| Compound | System | Functional | Remark | Smallest principal component of the static permittivity tensor | Intermediate principal value of the static permittivity tensor | Largest principal static dielectric constant |
|---|---|---|---|---|---|---|
| periodic stack of TiO2 and ZrO2 (101) layers sharing one rutile lattice | 1 and 3 cation planes in turn, stress-free, space group Pc, the ideal rutile cell's axes, single domain at 0 K and fixed strain | r2SCAN+rVV10 with PBEsol's Born charges and ε∞ | this method missed its lab check; the cell is polar, so this may be a frozen ferroelectric's response; undoped rutile TiO2 comes out much too soft | 33.7 | 41.9 | 42.9 |
| perovskite-type SrZrO3 co-doped on the Zr sublattice with 1 Sc and 1 Ta per 8 formula units | lowest-energy arrangement found, stress-free, space group P-1, pseudocubic axes with a ≤ b ≤ c, single domain at 0 K, clamped strain | DFT (PBEsol) | the same calculation in r2SCAN+rVV10 missed its lab check; its force constants are noisier than usual | 36.5 | 38.8 | 41.2 |